First-principles data

Crystal  Case  Theory  Remark  (+1/0) charge transition level above the VBM of 4H-SiC [eV]
near-interface V_O–S complex for SiO2 on polar-face 4H-SiC  0.9 Å into the amorphous SiO2 from interface 1, the Si face, (0001), of 4H-SiC against SiO2  HISS  one site in one model; one charge is only metastable; the same calculation in HSE06 missed its lab check  -0.12